Simulation summary

## orthorhombic In₂Al₃As₃P₂ [Imm2], at a pressure of 2 GPa
DFT-r2SCAN results
softest optical mode frequency at q = 0 (negative if unstable): 54.73 1/cm
⟨ε∞⟩: 8.756
static refractive index n(0) averaged over directions: 2.959